First-principles data

compound	space group	case	functional	remark	result
hexagonal PdNiP	P-62m	-	r²SCAN+rVV10	-	volume 12 Å³ per atom
orthorhombic Pb2SnSe3	Immm	-	r2SCAN meta-GGA	-	density 7.410 g/cm³; mean distance to the nearest neighbour 3.042 Å; lattice constant a 4.331 Å; lattice constant b 6.129 Å; lattice constant c 13.00 Å; mean distance from the Se site to its 6 nearest neighbours 3.064 Å
monoclinic ZrWS4	Cm	-	HSE06+D3(BJ)	-	volume 19 Å³ per atom
tetragonal IrPtCu2	P4mm	-	DFT (PBEsol)	-	resistivity times mean free path, ρλ (mean over directions) 7.785 10⁻¹⁶ Ω m²; resistivity times mean free path, ρλ (in the basal plane) 6.655 10⁻¹⁶ Ω m²; resistivity times mean free path, ρλ (along c) 11.79 10⁻¹⁶ Ω m²; Poisson's ratio (Hill average) 0.327; longitudinal speed of sound in a polycrystal 4.671 km/s; transverse speed of sound in a polycrystal 2.370 km/s
trigonal CaSn2S3	P-3m1	keeping the CaSn2Se3 lattice	PET-MAD-S 1.6 (machine-learned potential)	without LO-TO splitting	highest zone-center phonon 225 cm⁻¹
hexagonal ScAg2Al3	P6/mmm	-	r2SCAN meta-GGA	-	lowest optical phonon at the zone centre (negative if imaginary) 29.20 cm⁻¹
CdZn3STe3	Amm2	-	PET-OMat-S (machine-learned potential)	-	shear modulus (Hill average) 20.44 GPa; Young's modulus (Hill average) 53.26 GPa; highest zone-centre vibration of the computed cell 249.5 cm⁻¹; Poisson's ratio (Hill average) 0.303; longitudinal speed of sound in a polycrystal 3.713 km/s; transverse speed of sound in a polycrystal 1.974 km/s
rhombohedral AlTe	R-3m	(0001) in-plane biaxial strain of -0.75%	PET-OMat-S+D3(BJ) (machine-learned potential)	-	energy relative to the unstrained cell 0.852 meV/atom; mean in-plane stress, positive in tension -0.603 GPa
hexagonal ZrO	P-62m	-	DFT (PBEsol)	-	formation energy -2.8 eV per atom
tetragonal BaPdSi3	I4mm	-	MACE-MPA-0 (machine-learned potential)	-	formation energy -0.5 eV per atom
rhombohedral Zn2RuGa3	R-3m	-	PET-OMat-S (machine-learned potential)	-	bulk modulus 92 GPa
trigonal SnGeTiO6	P312	keeping the SnGeSiO6 lattice	evGW0@r²SCAN	-	calculated band gap 5.6 eV
L12 LaPb3	-	-	r2SCAN meta-GGA	-	bulk modulus 52 GPa
tetragonal Ti4RuPd	P4/mmm	(001) in-plane biaxial strain of -2%	r2SCAN meta-GGA	-	lowest optical phonon at the zone centre (negative if imaginary) 104.8 cm⁻¹
orthorhombic TiW2MoSi8	Cmmm	-	DFT (PBEsol)	without LO-TO splitting	highest zone-center phonon 420 cm⁻¹
ZnIn2Te2Se2	C2	-	SevenNet-0 (machine-learned potential)	without LO-TO splitting	highest zone-center phonon 174 cm⁻¹